[PET-OMat-S (machine-learned potential)] MgO (No. 156), [1-100], [11-20] shear strain component = +2.4%: strain-induced change in total energy = 1.122 meV/atom, shear stress component = 1.213 GPa
[DFT (LDA)] InCl2Br (C2/m): volume per atom = 26.5 Å³/atom
[DFT-r2SCAN] BeCdSn₂SbAs₃ (No. 8), ε_biax = -3.6% in the (001) plane: theoretical band gap Eg = 0.00 eV
[TM] HfRh₄Zn₂Ga (No. 123): DOS within ~0.2 eV of EF = 0.205 states/eV per atom
[r²SCAN+D3(BJ)] HfSnS4 (P-3m1), +1.5% biaxial strain in the (0001) plane, other dimensions held: strain-induced change in total energy = 5.234 meV/atom, average of the two in-plane principal stresses (tension taken as positive) = 2.519 GPa
[DFT-r2SCAN] InAl₂ (No. 139): density = 4.844 g/cc, average nearest-neighbor distance ⟨dNN⟩ = 2.871 Å, a = 3.027 Å, c = 12.63 Å, average distance from the Al site to its 12 nearest neighbors = 2.978 Å
[DFT-HSE06] K₂Ag₄BiAs (No. 25): ΔEf = -0.19 eV atom⁻¹
[rev-vdW-DF2] CuAu₂AgIn (No. 156) (remark: doubtful: it includes the strain energy of another functional's geometry): ΔEf = 0.01 eV atom⁻¹